{"formula": "Sn2Cr3Se8", "sg": "C2/m", "case": "neutral chromium vacancy (site 1 of 2), 26-atom simulation cell", "xc": "r2SCAN meta-GGA", "density of states within about 0.4 eV of the Fermi energy [states/eV per atom]": 0.382, "spin polarization around the Fermi energy [%]": 37.22, "total spin magnetic moment of the cell [μB]": 14, "highest spin magnetic moment among all atomic sites [μB]": 3.138}